Calculated properties

HSE06 run on HfO2 (Pca21), La on Hf's site next to Ta on Hf's site, charge +1, spin 1/2, about C1 symmetry, nucleus: O with 1 O at 2.07 Å and 4 Hf at 2.19 to 2.32 Å, 2.07 Å from the atom with the most spin (remark: a lower, rearranged state exists; the electron may be partly the host's own) finished: ¹⁷O HFC principal value Aii (lowest in magnitude) = -4.86 MHz, oxygen-17 hyperfine interaction tensor eigenvalue with the middle absolute value = -5.33 MHz, ¹⁷O principal hyperfine coupling constant (largest in magnitude) = -204 MHz, A_iso^core(¹⁷O) = 56.9 MHz
HSE06 run on θ-aluminium oxide (C2/m), hafnium dopant on an aluminum site complexed with hydrogen at an interstitial site, charge +1, spin 1/2, on the Al site with 6 O at a mean 1.93 Å, about Cs symmetry, nucleus: O with 2 Al at 1.77 to 1.82 Å and 1 Hf at 2.02 Å, 2.4 Å from the atom with the most spin, mean of 2 alike (remark: this charge is never the stable one) finished: ¹⁷O HFC principal value Aii (lowest in magnitude) = -32.4 MHz, oxygen-17 hyperfine interaction tensor eigenvalue with the middle absolute value = -33.0 MHz, ¹⁷O principal hyperfine coupling constant (largest in magnitude) = -62.1 MHz, A_iso^core(¹⁷O) = 6.70 MHz